First-principles data

Formula, Method, Remark, Calculated dielectric film band gap (E_g) [eV]
amorphous HfO₁.₇₁N₀.₁₉/GaN heterojunction, dielectric-dependent PBE0, a learned potential made the glass, 5.30
amorphous Al₂Sr₂O₅/GaN heterojunction, dielectric-dependent PBE0, a learned potential made the glass, 6.14
amorphous Al0.6Si0.4O1.03N0.44 on 4H-SiC, dielectric-dependent PBE0, a learned potential made the glass, 6.30
amorphous Hf₀.₈Ba₀.₂O₁.₈/GaN heterojunction, dielectric-dependent PBE0, a learned potential made the glass, 6.16
amorphous Ba2Nb2O7 on 4H-SiC, dielectric-dependent PBE0, a learned potential made the glass, 5.99
amorphous La₀.₈Ti₀.₂O₁.₆/GaN heterojunction, dielectric-dependent PBE0, a learned potential made the glass, 5.46
amorphous BScO3 on GaN, dielectric-dependent PBE0, a learned potential made the glass, 7.49
amorphous Sc₀.₈Ti₀.₂O₁.₆/4H-SiC heterojunction, dielectric-dependent PBE0, a learned potential made the glass, 5.54
amorphous Ga₀.₇Al₀.₃O₁.₅/4H-SiC heterojunction, dielectric-dependent PBE0, a learned potential made the glass, 5.38
amorphous P2Sr2O7 on 4H-SiC, dielectric-dependent PBE0, a learned potential made the glass, 8.24
amorphous P₀.₅Y₀.₅O₁.₄₅N₀.₃₆/4H-SiC heterojunction, dielectric-dependent PBE0, a learned potential made the glass, 6.55
amorphous Ti₀.₉La₀.₁O₁.₉₅/GaN heterojunction, dielectric-dependent PBE0, a learned potential made the glass, 4.75